an O vacancy with added 2 H near the interface of Al2O3 on Al0.25Ga0.75N(0001), 0.8 Å into the amorphous Al2O3 from interface 1, the Ga face, (0001), of Al0.25Ga0.75N against Al2O3
functional: HISS
remark: one site in one model; the passivant doesn't stay bonded at the defect; includes a wider rearrangement of the stack; its depth differs with its charge; the same calculation in HSE06 missed its lab check
Fermi level position above the Al₀.₂₅Ga₀.₇₅N VBM where the stable charge state changes between +4 and +2: 2.18 eV

an N dangling bond (backed by two Al and one Ga) with Se in place of the N near the interface of Si3N4 on the polar faces of Al0.25Ga0.75N, 1.0 Å into the Al0.25Ga0.75N from interface 2, the N face, (000-1), of Al0.25Ga0.75N against Si3N4
functional: TASK
remark: one site in one model; a metastable level in HSE06; the carrier is trapped on other atoms nearby; its depth differs with its charge; the same calculation in HSE06 missed its lab check
Fermi level position above the Al₀.₂₅Ga₀.₇₅N VBM where the stable charge state changes between +1 and 0: 0.68 eV

Al_Si near the interface of the SiO₂-capped polar faces of Al₀.₂₅Ga₀.₇₅N, a-SiO₂/Al₀.₂₅Ga₀.₇₅N(0001̄) N-face, interface 2, 5.7 Å into the a-SiO₂, site bonded to 4 O
functional: HISS
remark: one site in one model; includes a wider rearrangement of the stack; involves a charge at which the stack's own anions bond to each other; not converged with the cell's size; the same calculation in HSE06 missed its lab check
Fermi level position above the Al₀.₂₅Ga₀.₇₅N VBM where the stable charge state changes between +2 and 0: 1.02 eV